DFT results

A15 AlMo3 (Pm-3n), Bi-on-Al substitution, 1 in 8 by rev-vdW-DF2 (remark: doubtful: it includes the strain energy of another functional's geometry) -> energy of substitution 2.8 eV
InMgLi<sub>2</sub> (Fm-3m), Ni<sub>Li</sub> defect, site fraction 1/16 by r²SCAN-L -> near-Fermi-level density of states (DOS, window half-width ≈ 0.4 eV) 0.314 states/eV per atom
NiIrSr<sub>2</sub>O<sub>6</sub>(1 0 0) surface (I4/m), 8.2 Å thick film by MACE-MPA-0 (machine-learned potential) -> E<sub>surf</sub> 1.1 J/m²
Hg<sub>3</sub>SSe<sub>2</sub>(1 0 0) surface (Cmc2<sub>1</sub>), 19.2 Å thick film by rev-vdW-DF2 (remark: doubtful: it includes the strain energy of another functional's geometry) -> E<sub>surf</sub> 0.2 J/m²